Computed values

According to r2SCAN+rVV10, cubic Tl3InCl4 (space group Im-3m) has a volume of 27.2 Å³ per atom. According to r2SCAN+rVV10, NaI (space group P63/mmc) has a static permittivity of 4.8. Measurements on NaI (Fm-3m) find a static permittivity of 7.304 (300 K).